Computed values

1. ordered RbNa0.5Li0.5Se (P-4m2): PBEsol ΔH_f -1.12 eV per atom